First-principles data

compound & symmetry & functional & result \\
\hline
TaRbSi3O9 & P-6c2 & HSE06 & calculated least direct gap 6.03 eV; calculated band gap with spin-orbit coupling 5.91 eV; calculated least direct gap with spin-orbit coupling 5.92 eV \\
CuCeSrSe2S & Cmcm & HSE06 & calculated least direct gap 2.31 eV \\
Co2ZnSe4 & Fd-3m & HSE06 & calculated least direct gap 1.80 eV; calculated band gap with spin-orbit coupling 0.91 eV; calculated least direct gap with spin-orbit coupling 1.65 eV \\
Ti2PaBa3O9 & P-3m1 & HSE06 & calculated least direct gap 0.70 eV \\
SnRb & I41/acd & r²SCAN & calculated least direct gap 1.14 eV; calculated band gap with spin-orbit coupling 1.09 eV \\
CuCd3Cl8 & C2/m & HSE06 & calculated least direct gap 2.45 eV \\
C16H17CuNO4S & P-1 & HSE06 & calculated least direct gap 3.02 eV \\
CrK3F6 & Fm-3m & HSE06 & calculated least direct gap 6.06 eV \\
C11H14O3S2 & P21 & HSE06 & calculated least direct gap 4.32 eV; calculated band gap with spin-orbit coupling 4.24 eV \\
GdNaPo2 & R-3m & r²SCAN+rVV10 & calculated least direct gap 1.43 eV; calculated band gap with spin-orbit coupling 0.59 eV \\
Mn3CdBr8 & R-3m & HSE06 & calculated least direct gap 3.78 eV \\
C14H9BrN2 & P21 & HSE06 & calculated least direct gap 3.30 eV; calculated band gap with spin-orbit coupling 3.23 eV \\
W3La2O12 & C2/c & GW (G₀W₀@r²SCAN) & calculated least direct gap 6.12 eV; quasiparticle weight at valence top 0.76; quasiparticle weight at conduction bottom 0.81; calculated band gap with spin-orbit coupling 5.99 eV; calculated least direct gap with spin-orbit coupling 6.10 eV \\
PaMnLi2Se4 & I-4m2 & HSE06 & calculated least direct gap 1.84 eV \\
V2ZrSrO8 & C2/m & r²SCAN & calculated least direct gap 3.46 eV \\
K5RbCl6 & C2/m & HSE06 & calculated least direct gap 6.54 eV; calculated band gap with spin-orbit coupling 6.50 eV \\